Simulation summary

Compound; Symmetry; Method; Calculated bandgap energy [eV]
triclinic Mg₄In₂O₆(O₂); P1̄; DFT (r2SCAN); 1.93
tetragonal Cd₂SnGeP₄; I4̄; hybrid DFT (HSE06); 1.40
monoclinic Li₁₆FeTi₆NbSi₈O₃₉(O₂); Pm; DFT (r2SCAN); 1.86
monoclinic SnGeSeS; P2₁/m; G0W0 with spin-orbit coupling; 1.45